According to r²SCAN with semicore states, an In atom (bonded to 6 O at 2.10 to 2.33 Å) in amorphous In-Ga-O with In:Ga = 2:1 (defect-free, quenched sample 4) (remark: such values missed their lab check, which had only other elements; a learned potential made the glass) has a ¹¹⁵In quadrupolar coupling constant C_Q of -160 MHz.

According to r2SCAN, an In atom (bonded to 5 O; to 6 O without the defect; 2.77 Å from the defect) at an O vacancy holding one H (charge -1; as H on metal; the missing O was bonded to 2 In and 2 Ga; nearest metals Ga at 1.6 Å, In at 2.1 Å, Ga at 2.2 Å, In at 2.8 Å and Zn at 3.4 Å) in amorphous mixed oxide of indium, gallium and zinc in the atomic proportions 3:2:1 (remark: such values missed their lab check, which had only other elements; a learned potential made the glass; it may ionize in a larger cell; metals trap two of the electrons, and in HSE06 such forms are almost never as stable as charge +1) has a ¹¹⁵In quadrupolar coupling constant C_Q of 274 MHz and an asymmetry parameter of the nuclear quadrupole interaction of 0.11.

At the LAK on r²SCAN geometries level, an In atom (bonded to 6 O at 2.08 to 2.39 Å) in amorphous In-Ga oxide (In:Ga = 1:1) (defect-free, quenched sample 8) (remark: such values missed their lab check, which had only other elements; a learned potential made the glass) shows a ¹¹⁵In quadrupolar coupling constant C_Q of 258 MHz.

At the r2SCAN level, an In atom (with a share of the trapped electrons; neighbours O at 2.06, 2.14, 2.15 and 2.45 Å; nearest metal In at 2.85 Å; 2.05 Å from the defect) at an O vacancy (charge 0; the missing O was bonded to 3 In and 1 Zn; nearest metals In at 2.1 Å, In at 2.1 Å, Zn at 2.6 Å, In at 2.9 Å and Zn at 3.7 Å) in amorphous mixed oxide of indium, gallium and zinc in the atomic proportions 10:1:1 (remark: such values missed their lab check, which had only other elements; a learned potential made the glass; the sign means little, as η is near 1) shows a ¹¹⁵In quadrupolar coupling constant C_Q of 169 MHz and an asymmetry parameter of the nuclear quadrupole interaction of 0.89.

According to LAK on r²SCAN geometries, an In atom (bonded to 5 O; 2.79 Å from the defect) at an O vacancy (charge +2; the missing O was bonded to 2 In and 2 Zn; nearest metals Zn at 2.2 Å, Zn at 2.7 Å, In at 2.8 Å, In at 3.0 Å and Zn at 3.1 Å) in amorphous In-Zn oxide (In:Zn = 1:2) (remark: such values missed their lab check, which had only other elements; a learned potential made the glass) has a ¹¹⁵In quadrupolar coupling constant C_Q of -127 MHz.

According to r2SCAN, an In atom (bonded to 5 O; to 6 O without the defect; 2.75 Å from the defect) at an O vacancy (charge +2; the missing O was bonded to 4 In; nearest metals In at 2.2 Å, In at 2.4 Å, In at 2.7 Å, In at 2.7 Å and In at 3.3 Å) in amorphous In-Ga-O with In:Ga = 3:1 (remark: such values missed their lab check, which had only other elements; a learned potential made the glass; includes a lasting rearrangement of the glass) has a ¹¹⁵In quadrupolar coupling constant C_Q of -304 MHz and an asymmetry parameter of the nuclear quadrupole interaction of 0.42.

At the r2SCAN level, an In atom (bonded to 5 O; 3.49 Å from the defect) at interstitial H (charge -1; as H on metal; nearest metals Zn at 1.7 Å, Zn at 1.7 Å, Ga at 2.9 Å, Zn at 3.1 Å and Ga at 3.4 Å) in amorphous mixed oxide of indium, gallium and zinc in the atomic proportions 1:3:6 (remark: such values missed their lab check, which had only other elements; a learned potential made the glass; usually not the lowest form at this charge) shows a ¹¹⁵In quadrupolar coupling constant C_Q of -153 MHz and an asymmetry parameter of the nuclear quadrupole interaction of 0.43.

According to r2SCAN, an In atom (bonded to 4 O and 1 H; to 5 O without the defect; 1.96 Å from the defect) at interstitial H (charge -1; as H on metal; nearest metals Zn at 1.8 Å, In at 2.0 Å, Zn at 2.0 Å, Ga at 3.1 Å and Zn at 3.6 Å) in amorphous mixed oxide of indium, gallium and zinc in the atomic proportions 1:3:2 (remark: such values missed their lab check, which had only other elements; a learned potential made the glass; usually not the lowest form at this charge; includes a lasting rearrangement of the glass) has a ¹¹⁵In quadrupolar coupling constant C_Q of 286 MHz and an asymmetry parameter of the nuclear quadrupole interaction of 0.88.

According to HSE06 on r²SCAN geometries, an In atom (bonded to 5 O; to 6 O without the defect; 2.52 Å from the defect) at an O vacancy holding one H (charge +1; as H on metal; the missing O was bonded to 1 In and 2 Ga; nearest metals Ga at 1.6 Å, In at 2.5 Å, Ga at 2.8 Å, Ga at 2.8 Å and In at 3.2 Å) in amorphous mixed oxide of indium, gallium and zinc in the atomic proportions 2:3:1 (remark: such values missed their lab check, which had only other elements; a learned potential made the glass; includes a lasting rearrangement of the glass) has a ¹¹⁵In quadrupolar coupling constant C_Q of 354 MHz.

At the LAK on r²SCAN geometries level, an In atom (bonded to 6 O; 3.92 Å from the defect) at interstitial H (charge -1; as H on metal; nearest metals In at 1.8 Å, In at 2.1 Å, In at 2.8 Å, In at 3.1 Å and In at 3.2 Å) in amorphous In-Zn oxide (In:Zn = 5:1) (remark: such values missed their lab check, which had only other elements; a learned potential made the glass; usually not the lowest form at this charge; the sign means little, as η is near 1) shows a ¹¹⁵In quadrupolar coupling constant C_Q of -205 MHz.

According to r2SCAN, an In atom (bonded to 5 O; to 6 O without the defect; 2.12 Å from the defect) at an O vacancy (charge 0; the missing O was bonded to 4 In; nearest metals In at 2.0 Å, In at 2.1 Å, In at 2.3 Å, In at 2.8 Å and In at 3.4 Å) in amorphous form of In2O3 (remark: such values missed their lab check, which had only other elements; a learned potential made the glass; the structure isn't a minimum in HSE06; it may ionize in a larger cell) has a ¹¹⁵In quadrupolar coupling constant C_Q of -103 MHz and an asymmetry parameter of the nuclear quadrupole interaction of 0.42.

According to LAK on r²SCAN geometries, an In atom (with a share of the trapped electrons; neighbours O at 2.15, 2.17, 2.24 and 2.49 Å; nearest metal Zn at 2.72 Å; 3.1 Å from the defect) at interstitial H (charge -1; as a hydroxyl; nearest metals Zn at 2.4 Å, Zn at 2.4 Å, In at 2.6 Å, In at 2.7 Å and Ga at 3.1 Å) in amorphous In-Ga-Zn oxide (In:Ga:Zn = 5:1:6) (remark: such values missed their lab check, which had only other elements; a learned potential made the glass; it may ionize in a larger cell; metals trap two of the electrons, and in HSE06 such forms are almost never as stable as charge +1) has a ¹¹⁵In quadrupolar coupling constant C_Q of -322 MHz and an asymmetry parameter of the nuclear quadrupole interaction of 0.71.

According to r2SCAN, an In atom (bonded to 4 O; to 5 O without the defect; 2.10 Å from the defect) at an O vacancy with one H 2.3 Å away (charge +1; as H on metal; the missing O was bonded to 1 In, 1 Ga and 1 Zn; the metals nearest to the vacant site are In at 2.1 Å, Zn at 2.4 Å, Ga at 3.3 Å, In at 3.5 Å and Zn at 3.7 Å) in InGaZnO4 (amorphous, low density, 5.24 g/cm³) (remark: such values missed their lab check, which had only other elements; a learned potential made the glass; includes a lasting rearrangement of the glass) has a ¹¹⁵In quadrupolar coupling constant C_Q of -256 MHz and an asymmetry parameter of the nuclear quadrupole interaction of 0.59.

According to r2SCAN, an In atom (neighbours O at 2.18, 2.19, 2.30, 2.37 and 2.45 Å; H at 1.72 Å; nearest metal Ga at 3.10 Å; 1.72 Å from the defect) at an O vacancy with one H 3.2 Å away (charge -1; as H on metal; the missing O was bonded to 2 In, 1 Ga and 1 Zn; the metals nearest to the vacant site are Ga at 1.5 Å, In at 1.9 Å, In at 2.1 Å, Ga at 3.7 Å and In at 3.8 Å) in amorphous mixed oxide of indium, gallium and zinc in the atomic proportions 4:1:1 (remark: such values missed their lab check, which had only other elements; a learned potential made the glass; it may ionize in a larger cell; metals trap two of the electrons, and in HSE06 such forms are almost never as stable as charge +1; includes a lasting rearrangement of the glass) has a ¹¹⁵In quadrupolar coupling constant C_Q of -408 MHz and an asymmetry parameter of the nuclear quadrupole interaction of 0.41.

According to HSE06 on r²SCAN geometries, an In atom (with a share of the trapped electrons; neighbours O at 2.12, 2.18, 2.30 and 2.52 Å; nearest metal Zn at 3.11 Å; 3.77 Å from the defect) at interstitial H (charge -1; as a hydroxyl; nearest metals Zn at 2.5 Å, Zn at 2.8 Å, In at 2.8 Å, In at 2.8 Å and Zn at 2.8 Å) in amorphous mixed oxide of indium, gallium and zinc in the atomic proportions 5:1:3 (remark: such values missed their lab check, which had only other elements; a learned potential made the glass; it may ionize in a larger cell; metals trap two of the electrons, and in HSE06 such forms are almost never as stable as charge +1; includes a lasting rearrangement of the glass; the sign means little, as η is near 1) has a ¹¹⁵In quadrupolar coupling constant C_Q of -198 MHz and an asymmetry parameter of the nuclear quadrupole interaction of 0.87.

At the r²SCAN with semicore states level, an In atom (bonded to 6 O at 2.08 to 2.32 Å) in amorphous In-Zn-O with In:Zn = 2:1 (defect-free, quenched sample 8) (remark: such values missed their lab check, which had only other elements; a learned potential made the glass) shows a ¹¹⁵In quadrupolar coupling constant C_Q of -96 MHz.

According to LAK on r²SCAN geometries, an In atom (bonded to 5 O at 2.05 to 2.31 Å) in amorphous In-Ga-O with In:Ga = 1:2 (defect-free, quenched sample 8) (remark: such values missed their lab check, which had only other elements; a learned potential made the glass; the sign means little, as η is near 1) has a ¹¹⁵In quadrupolar coupling constant C_Q of 116 MHz.

At the r2SCAN level, an In atom (bonded to 6 O; 3.89 Å from the defect) at an O vacancy holding one H (charge +1; as H on metal; the missing O was bonded to 1 In and 2 Zn; nearest metals Zn at 1.9 Å, Zn at 2.0 Å, In at 2.1 Å, In at 3.3 Å and Ga at 3.4 Å) in amorphous In-Ga-Zn oxide (In:Ga:Zn = 3:1:2) (remark: such values missed their lab check, which had only other elements; a learned potential made the glass) shows a ¹¹⁵In quadrupolar coupling constant C_Q of -107 MHz and an asymmetry parameter of the nuclear quadrupole interaction of 0.77.

At the LAK on r²SCAN geometries level, an In atom (bonded to 5 O at 2.06 to 2.24 Å) in amorphous mixed oxide of indium, gallium and zinc in the atomic proportions 3:1:1 (defect-free, quenched sample 5) (remark: such values missed their lab check, which had only other elements; a learned potential made the glass) shows a ¹¹⁵In quadrupolar coupling constant C_Q of -171 MHz.

According to r2SCAN, an In atom (bonded to 5 O; 3.23 Å from the defect) at an O vacancy with one H 3.3 Å away (charge -1; as H on metal; the missing O was bonded to 2 Ga and 1 Zn; the metals nearest to the vacant site are In at 1.5 Å, Ga at 1.8 Å, Zn at 2.1 Å, In at 3.2 Å and Ga at 3.3 Å) in amorphous mixed oxide of indium, gallium and zinc in the atomic proportions 1:2:1 (remark: such values missed their lab check, which had only other elements; a learned potential made the glass; metals trap two of the electrons, and in HSE06 such forms are almost never as stable as charge +1) has a ¹¹⁵In quadrupolar coupling constant C_Q of 240 MHz and an asymmetry parameter of the nuclear quadrupole interaction of 0.28.

At the r2SCAN level, an In atom (bonded to 5 O; 3.96 Å from the defect) at an O vacancy (charge 0; the missing O was bonded to 1 Ga and 3 Zn; nearest metals Zn at 1.2 Å, Ga at 1.9 Å, Zn at 2.3 Å, Zn at 2.6 Å and Zn at 3.6 Å) in amorphous mixed oxide of indium, gallium and zinc in the atomic proportions 2:1:2 (remark: such values missed their lab check, which had only other elements; a learned potential made the glass) shows a ¹¹⁵In quadrupolar coupling constant C_Q of -293 MHz and an asymmetry parameter of the nuclear quadrupole interaction of 0.42.

At the HSE06 on r²SCAN geometries level, an In atom (with a share of the trapped electrons; neighbours O at 2.23, 2.23 and 2.33 Å; nearest metal Zn at 2.84 Å; 2.91 Å from the defect) at interstitial H (charge -1; as a hydroxyl; nearest metals Ga at 2.3 Å, Ga at 2.4 Å, In at 2.8 Å, In at 2.8 Å and Zn at 2.9 Å) in amorphous mixed oxide of indium, gallium and zinc in the atomic proportions 1:1:2 (remark: such values missed their lab check, which had only other elements; a learned potential made the glass; it may ionize in a larger cell; metals trap two of the electrons, and in HSE06 such forms are almost never as stable as charge +1; includes a lasting rearrangement of the glass; the sign means little, as η is near 1) shows a ¹¹⁵In quadrupolar coupling constant C_Q of 199 MHz and an asymmetry parameter of the nuclear quadrupole interaction of 0.95.